Calculated properties

crystal & space group & functional & remark & energy of mixing from CsKNa2Te2 and CsKNa2Se2 in the P21/m structure [meV/atom] \\
\hline
CsKNa2TeSe & Pm & LDA & doubtful: it includes the strain energy of another functional's geometry & 8.938 \\